Computed values

According to r²SCAN, an O atom (bonded to 3 In; 2.72 Å from the defect) at interstitial H (charge -1; as H on metal; nearest metals Zn at 1.7 Å, Zn at 1.8 Å, Zn at 2.8 Å, Zn at 3.0 Å and In at 3.0 Å) in non-crystalline In–Ga–Zn oxide with [In]:[Ga]:[Zn] = 1:1:2 (remark: not checked against measurements; a learned potential made the glass; usually not the lowest form at this charge; without the cell's charged background, about 0.2 eV higher per unit of positive charge; with the core hole its sign may differ) has an O 1s XPS binding energy shift (initial-state approximation) referenced to the mean of all O sites in the defect-free film of -0.21 eV and an O 1s BE shift (initial state only, same atom, defective minus pristine) of -0.10 eV.

According to r²SCAN, an O atom (bonded to 3 Ga; 3.36 Å from the defect) at interstitial H (charge -1; as H on metal; nearest metals Ga at 1.6 Å, Ga at 2.5 Å, Ga at 2.9 Å, Ga at 3.0 Å and Ga at 3.2 Å) in a-GaZnO (Ga:Zn = 2:1) (remark: not checked against measurements; a learned potential made the glass; usually not the lowest form at this charge; without the cell's charged background, about 0.2 eV higher per unit of positive charge; with the core hole its sign may differ) has an O 1s XPS binding energy shift (initial-state approximation) referenced to the mean of all O sites in the defect-free film of 0.73 eV and an O 1s BE shift (initial state only, same atom, defective minus pristine) of 0.09 eV.

According to r²SCAN, an O atom (neighbours Zn at 1.91 Å (which has 4 O), In at 2.08 Å (5 O), In at 2.15 Å (5 O); 2.53 Å from the defect) at interstitial H (charge -1; as H on metal; nearest metals In at 1.9 Å, In at 2.2 Å, Ga at 2.8 Å, Zn at 2.9 Å and In at 2.9 Å) in non-crystalline In–Ga–Zn oxide with [In]:[Ga]:[Zn] = 3:1:1 (remark: not checked against measurements; a learned potential made the glass; usually not the lowest form at this charge; without the cell's charged background, about 0.2 eV higher per unit of positive charge; with the core hole its sign may differ) has an O 1s XPS binding energy shift (initial-state approximation) referenced to the mean of all O sites in the defect-free film of -0.47 eV and an O 1s BE shift (initial state only, same atom, defective minus pristine) of -0.80 eV.

At the r²SCAN level, an O atom (bonded to 2 In and 1 Ga; 2.31 Å from the defect) at an O vacancy with one H 2.5 Å away (charge -1; as H on metal; the missing O was bonded to 2 In, 1 Ga and 1 Zn; the metals nearest to the vacant site are In at 1.6 Å, Ga at 1.7 Å, Zn at 2.3 Å, In at 2.6 Å and In at 3.5 Å) in non-crystalline In–Ga–Zn oxide with [In]:[Ga]:[Zn] = 2:3:1 (remark: not checked against measurements; a learned potential made the glass; metals trap two of the electrons, and in HSE06 such forms are almost never as stable as charge +1; without the cell's charged background, about 0.2 eV higher per unit of positive charge; with the core hole its sign may differ) shows an O 1s XPS binding energy shift (initial-state approximation) referenced to the mean of all O sites in the defect-free film of -0.16 eV and an O 1s BE shift (initial state only, same atom, defective minus pristine) of 0.11 eV.

According to r²SCAN, an O atom (bonded to 1 In and 2 Ga; 3.77 Å from the defect) at interstitial H (charge -1; as a hydroxyl; nearest metals Ga at 2.2 Å, Ga at 2.4 Å, In at 2.7 Å, In at 3.0 Å and Ga at 3.2 Å) in amorphous In-Ga oxide (In:Ga = 1:5) (remark: not checked against measurements; a learned potential made the glass; metals trap two of the electrons, and in HSE06 such forms are almost never as stable as charge +1; includes a lasting rearrangement of the glass; without the cell's charged background, about 0.2 eV higher per unit of positive charge; with the core hole its sign may differ) has an O 1s XPS binding energy shift (initial-state approximation) referenced to the mean of all O sites in the defect-free film of -0.60 eV and an O 1s BE shift (initial state only, same atom, defective minus pristine) of -0.33 eV.

At the r²SCAN level, an O atom (of a hydroxyl; neighbours Zn at 1.94 Å (which has 4 O), Zn at 2.14 Å (5 O), In at 2.45 Å (4 O); H at 0.977 Å; 0.98 Å from the defect) at interstitial H (charge -1; as a hydroxyl; nearest metals Zn at 2.4 Å, Zn at 2.9 Å, In at 2.9 Å, Zn at 2.9 Å and In at 3.0 Å) in a-InZnO (In:Zn = 1:3) (remark: not checked against measurements; a learned potential made the glass; it may ionize in a larger cell; metals trap two of the electrons, and in HSE06 such forms are almost never as stable as charge +1; includes a lasting rearrangement of the glass; without the cell's charged background, about 0.2 eV higher per unit of positive charge; with the core hole its sign may differ) shows an O 1s XPS binding energy shift (initial-state approximation) referenced to the mean of all O sites in the defect-free film of 0.60 eV and an O 1s BE shift (initial state only, same atom, defective minus pristine) of 0.94 eV.

According to r²SCAN, an O atom (bonded to 1 In, 2 Ga and 1 Zn; 2.93 Å from the defect) at an O vacancy with one H 2.9 Å away (charge -1; as H on metal; the missing O was bonded to 3 In; the metals nearest to the vacant site are In at 1.9 Å, In at 1.9 Å, In at 2.0 Å, Zn at 2.9 Å and Ga at 3.5 Å) in a-InGaZnO4 (cooling rate 3 K/ps) (remark: not checked against measurements; a learned potential made the glass; metals trap two of the electrons, and in HSE06 such forms are almost never as stable as charge +1; includes a lasting rearrangement of the glass; without the cell's charged background, about 0.2 eV higher per unit of positive charge; with the core hole its sign may differ) has an O 1s XPS binding energy shift (initial-state approximation) referenced to the mean of all O sites in the defect-free film of 0.14 eV and an O 1s BE shift (initial state only, same atom, defective minus pristine) of 0.06 eV.

According to r²SCAN, an O atom (bonded to 4 In; 3.30 Å from the defect) at interstitial H (charge -1; as a hydroxyl; nearest metals Ga at 2.4 Å, In at 2.7 Å, In at 2.7 Å, In at 2.9 Å and In at 3.1 Å) in non-crystalline In–Ga–Zn oxide with [In]:[Ga]:[Zn] = 4:1:1 (remark: not checked against measurements; a learned potential made the glass; metals trap two of the electrons, and in HSE06 such forms are almost never as stable as charge +1; includes a lasting rearrangement of the glass; without the cell's charged background, about 0.2 eV higher per unit of positive charge; with the core hole its sign may differ) has an O 1s XPS binding energy shift (initial-state approximation) referenced to the mean of all O sites in the defect-free film of 0.18 eV and an O 1s BE shift (initial state only, same atom, defective minus pristine) of -0.28 eV.

According to r²SCAN, an O atom (bonded to 3 In and 1 Zn; 2.64 Å from the defect) at interstitial H (charge +1; as a hydroxyl; nearest metals Zn at 2.4 Å, Ga at 2.6 Å, Zn at 2.6 Å, Zn at 2.7 Å and In at 2.8 Å) in amorphous In-Ga-Zn oxide (In:Ga:Zn = 5:1:6) (remark: not checked against measurements; a learned potential made the glass; without the cell's charged background, about 0.2 eV higher per unit of positive charge; with the core hole its sign may differ) has an O 1s XPS binding energy shift (initial-state approximation) referenced to the mean of all O sites in the defect-free film of 0.22 eV and an O 1s BE shift (initial state only, same atom, defective minus pristine) of 0.06 eV.

At the r²SCAN level, an O atom (bonded to 1 In and 2 Ga; 3.12 Å from the defect) at an O vacancy with one H 2.4 Å away (charge -1; as H on metal; the missing O was bonded to 2 In, 1 Ga and 1 Zn; the metals nearest to the vacant site are In at 1.5 Å, In at 1.8 Å, Zn at 2.6 Å, Ga at 2.9 Å and Zn at 3.7 Å) in non-crystalline In–Ga–Zn oxide with [In]:[Ga]:[Zn] = 5:1:3 (remark: not checked against measurements; a learned potential made the glass; it may ionize in a larger cell; metals trap two of the electrons, and in HSE06 such forms are almost never as stable as charge +1; without the cell's charged background, about 0.2 eV higher per unit of positive charge; with the core hole its sign may differ) shows an O 1s XPS binding energy shift (initial-state approximation) referenced to the mean of all O sites in the defect-free film of 0.74 eV and an O 1s BE shift (initial state only, same atom, defective minus pristine) of 0.16 eV.

At the r²SCAN level, an O atom (bonded to 3 Ga; to 4 Ga without the defect; 3.97 Å from the defect) at interstitial H (charge +1; as a hydroxyl; nearest metals Ga at 2.4 Å, Ga at 2.5 Å, Ga at 2.7 Å, Ga at 3.0 Å and Ga at 3.5 Å) in amorphous Ga2O3 (a-Ga2O3) (remark: not checked against measurements; a learned potential made the glass; includes a lasting rearrangement of the glass; without the cell's charged background, about 0.2 eV higher per unit of positive charge; with the core hole its sign may differ) shows an O 1s XPS binding energy shift (initial-state approximation) referenced to the mean of all O sites in the defect-free film of 0.43 eV and an O 1s BE shift (initial state only, same atom, defective minus pristine) of 0.32 eV.

According to r²SCAN, an O atom (bonded to 3 In; 2.53 Å from the defect) at an O vacancy holding one H (charge +1; as H on metal; the missing O was bonded to 3 In and 1 Ga; nearest metals In at 2.1 Å, Ga at 2.2 Å, In at 2.2 Å, In at 2.5 Å and In at 3.4 Å) in a-InGaO (In:Ga = 3:1) (remark: not checked against measurements; a learned potential made the glass; without the cell's charged background, about 0.2 eV higher per unit of positive charge; with the core hole its sign may differ) has an O 1s XPS binding energy shift (initial-state approximation) referenced to the mean of all O sites in the defect-free film of -0.15 eV and an O 1s BE shift (initial state only, same atom, defective minus pristine) of 0.31 eV.

According to r²SCAN, an O atom (bonded to 2 In and 1 Ga; 3.05 Å from the defect) at an O vacancy (charge 0; the missing O was bonded to 2 In and 1 Ga; nearest metals In at 1.7 Å, Ga at 1.9 Å, In at 2.4 Å, In at 3.4 Å and In at 3.4 Å) in a-InGaO (In:Ga = 2:1) (remark: not checked against measurements; a learned potential made the glass; it may ionize in a larger cell; with the core hole its sign may differ) has an O 1s XPS binding energy shift (initial-state approximation) referenced to the mean of all O sites in the defect-free film of 0.23 eV and an O 1s BE shift (initial state only, same atom, defective minus pristine) of -0.20 eV.

At the r²SCAN level, an O atom (bonded to 4 In; 3.08 Å from the defect) at an O vacancy holding one H (charge +1; as H on metal; the missing O was bonded to 4 In; nearest metals In at 1.9 Å, In at 2.2 Å, In at 2.2 Å, In at 2.7 Å and In at 3.4 Å) in amorphous In2O3 (a-In2O3) (remark: not checked against measurements; a learned potential made the glass; without the cell's charged background, about 0.2 eV higher per unit of positive charge; with the core hole its sign may differ) shows an O 1s XPS binding energy shift (initial-state approximation) referenced to the mean of all O sites in the defect-free film of 0.42 eV and an O 1s BE shift (initial state only, same atom, defective minus pristine) of 0.13 eV.

At the r²SCAN level, an O atom (bonded to 2 Ga and 1 Zn; 2.78 Å from the defect) at an O vacancy holding one H (charge -1; as H on metal; the missing O was bonded to 3 Ga; nearest metals Ga at 1.8 Å, Ga at 1.8 Å, Ga at 2.5 Å, Ga at 3.4 Å and Ga at 3.7 Å) in a-GaZnO (Ga:Zn = 5:1) (remark: not checked against measurements; a learned potential made the glass; metals trap two of the electrons; without the cell's charged background, about 0.2 eV higher per unit of positive charge; with the core hole its sign may differ) shows an O 1s XPS binding energy shift (initial-state approximation) referenced to the mean of all O sites in the defect-free film of 0.17 eV and an O 1s BE shift (initial state only, same atom, defective minus pristine) of -0.06 eV.

According to r²SCAN, an O atom (bonded to 1 Ga and 2 Zn; to 1 Ga and 3 Zn without the defect; 1.58 Å from the defect) at an O vacancy holding two H (charge +2; as one H on metal and a hydroxyl; the missing O was bonded to 1 Ga and 3 Zn; nearest metals Zn at 1.7 Å, Zn at 2.0 Å, Zn at 2.9 Å, Ga at 3.0 Å and Zn at 3.1 Å) in a-GaZnO (Ga:Zn = 1:2) (remark: not checked against measurements; a learned potential made the glass; includes a lasting rearrangement of the glass; without the cell's charged background, about 0.2 eV higher per unit of positive charge; with the core hole its sign may differ) has an O 1s XPS binding energy shift (initial-state approximation) referenced to the mean of all O sites in the defect-free film of -0.46 eV and an O 1s BE shift (initial state only, same atom, defective minus pristine) of 0.21 eV.

According to r²SCAN, an O atom (bonded to 4 Zn; 3.24 Å from the defect) at interstitial H (charge -1; as H on metal; nearest metals Zn at 1.6 Å, Zn at 1.8 Å, Zn at 3.0 Å, Zn at 3.0 Å and Zn at 3.2 Å) in a-GaZnO (Ga:Zn = 1:5) (remark: not checked against measurements; a learned potential made the glass; usually not the lowest form at this charge; without the cell's charged background, about 0.2 eV higher per unit of positive charge; with the core hole its sign may differ) has an O 1s XPS binding energy shift (initial-state approximation) referenced to the mean of all O sites in the defect-free film of -0.40 eV and an O 1s BE shift (initial state only, same atom, defective minus pristine) of 0.02 eV.

At the r²SCAN level, an O atom (neighbours Ga at 1.81 Å (which has 4 O), In at 2.08 Å (5 O), In at 2.15 Å (6 O); 2.93 Å from the defect) at an O vacancy holding one H (charge -1; as H on metal; the missing O was bonded to 1 In, 2 Ga and 1 Zn; nearest metals Zn at 2.1 Å, In at 2.2 Å, Ga at 2.2 Å, Ga at 2.8 Å and Zn at 3.1 Å) in non-crystalline In–Ga–Zn oxide with [In]:[Ga]:[Zn] = 1:4:1 (remark: not checked against measurements; a learned potential made the glass; it may ionize in a larger cell; metals trap two of the electrons, and in HSE06 such forms are almost never as stable as charge +1; without the cell's charged background, about 0.2 eV higher per unit of positive charge; with the core hole its sign may differ) shows an O 1s XPS binding energy shift (initial-state approximation) referenced to the mean of all O sites in the defect-free film of -0.74 eV and an O 1s BE shift (initial state only, same atom, defective minus pristine) of -0.81 eV.

According to r²SCAN, an O atom (bonded to 1 In and 2 Zn; 3.53 Å from the defect) at an O vacancy holding one H (charge -1; as H on metal; the missing O was bonded to 1 In, 1 Ga and 1 Zn; nearest metals Ga at 1.5 Å, Zn at 1.9 Å, In at 2.0 Å, Zn at 3.4 Å and Zn at 3.7 Å) in non-crystalline In–Ga–Zn oxide with [In]:[Ga]:[Zn] = 2:1:2 (remark: not checked against measurements; a learned potential made the glass; it may ionize in a larger cell; metals trap two of the electrons, and in HSE06 such forms are almost never as stable as charge +1; without the cell's charged background, about 0.2 eV higher per unit of positive charge; with the core hole its sign may differ) has an O 1s XPS binding energy shift (initial-state approximation) referenced to the mean of all O sites in the defect-free film of -0.42 eV and an O 1s BE shift (initial state only, same atom, defective minus pristine) of -0.04 eV.

According to r²SCAN, an O atom (bonded to 1 In and 3 Zn; 2.31 Å from the defect) at an O vacancy holding two H (charge +2; as one H on metal and a hydroxyl; the missing O was bonded to 3 In and 1 Zn; nearest metals In at 2.0 Å, Zn at 2.3 Å, In at 2.4 Å, In at 2.8 Å and Zn at 2.8 Å) in non-crystalline In–Ga–Zn oxide with [In]:[Ga]:[Zn] = 2:1:3 (remark: not checked against measurements; a learned potential made the glass; without the cell's charged background, about 0.2 eV higher per unit of positive charge; with the core hole its sign may differ) has an O 1s XPS binding energy shift (initial-state approximation) referenced to the mean of all O sites in the defect-free film of -0.18 eV and an O 1s BE shift (initial state only, same atom, defective minus pristine) of 0.57 eV.

According to r²SCAN, an O atom (bonded to 3 In and 1 Ga; 3.00 Å from the defect) at interstitial H (charge -1; as H on metal; nearest metals In at 1.8 Å, In at 1.9 Å, Ga at 2.6 Å, Ga at 3.0 Å and Ga at 3.1 Å) in a-InGaO (In:Ga = 1:2) (remark: not checked against measurements; a learned potential made the glass; usually not the lowest form at this charge; includes a lasting rearrangement of the glass; without the cell's charged background, about 0.2 eV higher per unit of positive charge; with the core hole its sign may differ) has an O 1s XPS binding energy shift (initial-state approximation) referenced to the mean of all O sites in the defect-free film of 0.03 eV and an O 1s BE shift (initial state only, same atom, defective minus pristine) of -0.01 eV.

At the r²SCAN level, an O atom (bonded to 3 In and 1 Zn; to 4 In and 1 Zn without the defect; 3.60 Å from the defect) at an O vacancy (charge 0; the missing O was bonded to 2 In and 1 Zn; nearest metals In at 1.2 Å, In at 2.1 Å, Zn at 2.2 Å, Zn at 3.1 Å and In at 3.4 Å) in a-InZnO (In:Zn = 5:1) (remark: not checked against measurements; a learned potential made the glass; with the core hole its sign may differ) shows an O 1s XPS binding energy shift (initial-state approximation) referenced to the mean of all O sites in the defect-free film of -0.05 eV and an O 1s BE shift (initial state only, same atom, defective minus pristine) of -0.23 eV.

At the r²SCAN level, an O atom (bonded to 4 In; 3.70 Å from the defect) at an O vacancy holding one H (charge +1; as H on metal; the missing O was bonded to 3 In and 1 Zn; nearest metals In at 2.3 Å, In at 2.4 Å, In at 2.4 Å, Zn at 2.7 Å and In at 2.9 Å) in a-InZnO (In:Zn = 2:1) (remark: not checked against measurements; a learned potential made the glass; the structure isn't a minimum in HSE06; includes a lasting rearrangement of the glass; without the cell's charged background, about 0.2 eV higher per unit of positive charge; with the core hole its sign may differ) shows an O 1s XPS binding energy shift (initial-state approximation) referenced to the mean of all O sites in the defect-free film of 0.30 eV and an O 1s BE shift (initial state only, same atom, defective minus pristine) of -0.18 eV.

At the r²SCAN level, an O atom (bonded to 2 In and 2 Ga; 2.00 Å from the defect) at an O vacancy with one H 2.4 Å away (charge -1; as H on metal; the missing O was bonded to 1 In, 1 Ga and 2 Zn; the metals nearest to the vacant site are In at 1.7 Å, In at 1.9 Å, Ga at 2.5 Å, In at 2.5 Å and In at 3.4 Å) in non-crystalline In–Ga–Zn oxide with [In]:[Ga]:[Zn] = 3:2:1 (remark: not checked against measurements; a learned potential made the glass; it may ionize in a larger cell; metals trap two of the electrons, and in HSE06 such forms are almost never as stable as charge +1; without the cell's charged background, about 0.2 eV higher per unit of positive charge; with the core hole its sign may differ) shows an O 1s XPS binding energy shift (initial-state approximation) referenced to the mean of all O sites in the defect-free film of 0.40 eV and an O 1s BE shift (initial state only, same atom, defective minus pristine) of 0.16 eV.